Simulation summary

Task: estimate the r2SCAN+SOC result for N_i⁰ in ZrAsS in C2/m (30-atom cell).
Answer: electronic density of states near the Fermi level (within about 0.4 eV) 0.121 states/eV per atom

Q: What does HSE03 give for V_Ge⁰ in Sn2NiSrGe in I4mm (25-atom cell)?
A: The electronic density of states near the Fermi level (within about 0.4 eV) is 0.323 states/eV per atom.

Q: What does HSEsol give for V_Ni⁰ (site 1 of 4) in Ni8YLa3 in Cm (36-atom cell)?
A: The electronic density of states near the Fermi level (within about 0.4 eV) is 0.440 states/eV per atom.

Q: What does r2SCAN-L give for a neutral C vacancy (next to 6 Ti) in HfNbTi3C5 in I4mm (50-atom cell)?
A: The electronic density of states near the Fermi level (within about 0.4 eV) is 0.241 states/eV per atom.

Q: What does HISS give for Zr6C2N3O in C2/m?
A: The electronic density of states near the Fermi level (within about 0.4 eV) is 0.207 states/eV per atom and the enthalpy of mixing ΔH_mix from the C2/m end members Zr6C5O and Zr6N5O is -46.17 meV atom⁻¹.

Q: What does optB88-vdW give for Cd_Sn in SnTa3 in Pm-3n (1 in 8)?
A: The electronic density of states near the Fermi level (within about 0.4 eV) is 1.058 states/eV per atom.

Q: What does DFT-PBEsol give for Co substituting for Pt in MgTiIrPt in I-4m2 (1 in 8) (remark: doubtful: the average over energy may be far from the value at the Fermi level itself, and can even change the other way)?
A: The electronic density of states near the Fermi level (within about 0.4 eV) is 0.338 states/eV per atom.

Task: estimate the HISS result for In in I4/mmm.
Answer: electronic density of states near the Fermi level (within about 0.4 eV) 0.403 states/eV per atom

Q: What does r2SCAN+SOC give for V_Zn⁰ (5-fold site) in Ga4Zn3Ca2Si in P-4m2 (30-atom cell)?
A: The electronic density of states near the Fermi level (within about 0.4 eV) is 0.274 states/eV per atom.

Q: What does DFT-HSE06 give for a neutral Ni vacancy in Hf2ZrNi4Si4 in C2/m (33-atom cell)?
A: The electronic density of states near the Fermi level (within about 0.4 eV) is 0.259 states/eV per atom.

Task: estimate the BEEF-vdW result for Hf8C3As2N3 in P-3m1.
Answer: electronic density of states near the Fermi level (within about 0.4 eV) 0.256 states/eV per atom

Q: What does vdW-DF-cx give for AuVNb in Cmmm?
A: The electronic density of states near the Fermi level (within about 0.4 eV) is 0.798 states/eV per atom.

Task: estimate the LAK result for AgPdCa in Imma.
Answer: electronic density of states near the Fermi level (within about 0.4 eV) 0.332 states/eV per atom

Task: estimate the optB88-vdW result for RuSrGe3 in I4mm.
Answer: electronic density of states near the Fermi level (within about 0.4 eV) 0.552 states/eV per atom

Q: What does HISS give for Sc_Ta in PdMoTa2 in P4/mmm (1 in 16)?
A: The electronic density of states near the Fermi level (within about 0.4 eV) is 0.585 states/eV per atom.

Q: What does DFT-PBEsol give for W_V in MoVTi2C4 in R3m (1 in 4)?
A: The electronic density of states near the Fermi level (within about 0.4 eV) is 0.360 states/eV per atom.